Formula  Space group  Theory  Tantalum 5d occupation number per atom  Occupied Ta 5d band centre relative to the VBM [eV]  Iridium 5d occupation number per atom  Occupied Ir 5d band centre relative to the VBM [eV]  Aluminum 3p occupation number per atom  Occupied Al 3p band centre relative to the VBM [eV]
Ta2Ir2AlSb  I-42d  DFT (r2SCAN)  3.9  -2.37  8.0  -3.34  2.4  -2.51